DFT results

* layered hexagonal (held flat) Al0.67Sc0.33N with As on 2.08% of the anion sites, stress-free, one quasi-random Al32Sc16N47As cell: r²SCAN+rVV10 effective CN of As 5.0, mean interatomic distance from As to its bonded neighbors 2.319 Å